DFT-HSE06 gives LiCuSbO4 [Imma] a sizes of the largest moments within atomic spheres (Cu) of 0.74 μB and a sizes of the largest moments within atomic spheres (O) of 0.13 μB.

r²SCAN+U predicts that CuCo(SO4)2 [P21/c, no. 14] has an electron density of states mass of 12 m_e, an effective density of conduction states at 300 K of 1e+21 per cm³, a distance to the next conduction band of its spin of 2.14 eV, a hole mass of 3.6 m_e, a hole density of states mass of 4.5 m_e and an effective density of valence states at 300 K of 2.4e+20 per cm³.

DFT-r2SCAN predicts that LaGdS2 [R-3m] has a nearest neighbours (Gd–S) of 2.80 Å and a nearest neighbours (La–S) of 2.94 Å.

DFT-HSE06 gives C12H14Cl2 [P21/c, no. 14] a calculated band gap of 2.9 eV.

DFT-r2SCAN gives Pa3Pu2O9 [I-4m2] a sizes of spin moments (with spin-orbit coupling, Pa) of 0.27 μB, a sizes of spin moments (with spin-orbit coupling, Pu) of 4.31 μB and a net spin moment (with spin-orbit coupling) of 11.69 μB per formula unit.

DFT-r2SCAN predicts that Rb2SrOs2O7 (rubidium strontium osmium oxide) [I4/mmm, no. 139] has a distance to the next valence band of its spin of 0.00 eV.

DFT-r2SCAN predicts that ScRhIrZn intermetallic [Pmmm, no. 47] has a field gradient Vzz (Sc) of 1.35 ×10²¹ V/m², a field gradient's asymmetry (Sc) of 0.90, a quadrupole coupling size (Sc) of 7.16 MHz, a highest NQR line (Sc) of 1.40 MHz, a field gradient Vzz (Rh) of -8.83 ×10²¹ V/m² and a field gradient's asymmetry (Rh) of 0.48.

DFT-r2SCAN predicts that Rb2OsO2F4 [C2/m, no. 12] has a mean Bader basin volume (Rb) of 24.1 Å³, a mean Bader basin volume (Os) of 10.3 Å³, a mean Bader basin volume (O) of 15.6 Å³ and a mean Bader basin volume (F) of 14.4 Å³.

r²SCAN+rVV10 predicts that C8H12N6O6 [P21/c, no. 14] has a mean Bader basin volume (C) of 6.2 Å³, a mean Bader basin volume (H) of 2.6 Å³, a mean Bader basin volume (O) of 16.7 Å³ and a mean Bader basin volume (N) of 16.6 Å³.

DFT-r2SCAN predicts that Y2Rh2Al intermetallic [C2/c, no. 15] has a plasma frequency of 2.47 eV, a rms Fermi velocity of 3.14 ×10⁵ m/s, a resistivity times mean free path of 27.9 ×10⁻¹⁶ Ω m², a lowest plasma frequency of 1.77 eV, a highest plasma frequency of 2.98 eV and a resistivity times mean free path along best axis of 20.0 ×10⁻¹⁶ Ω m².

r²SCAN+rVV10 predicts that C21H15BiO6 [R3, no. 146] has a distance to the next valence band of 0.00 eV.

GW (G₀W₀@HSE06) gives CuHg2GaTe4 (copper mercury gallium telluride) [I-42m, no. 121] a quasiparticle weight at valence top of 0.75 and a quasiparticle weight at conduction bottom of 0.77.